| formula | space group | case | theory | result |
|---|---|---|---|---|
| CdAl2O4 | #74 | biaxially strained by +1.5% in the (001) plane | PBEsol | calculated band gap 1.9 eV |
| XeF2 | #139 | pressure: 4 GPa | MACE-MPA-0+D3(BJ) (machine-learned potential) | volume 19 Å³/atom |
| PdNb2Se6 | #12 | biaxially strained by -1.5% in the (100) plane | r2SCAN+D3(BJ) | density of states within about 0.2 eV of the Fermi level 0.161 states/eV per atom; energy relative to the unstrained cell 3.626 meV/atom; mean in-plane stress, positive in tension -1.788 GPa |
| La4Bi3Te | #13 | - | mBEEF | density of states within about 0.4 eV of the Fermi level 0.387 states/eV per atom |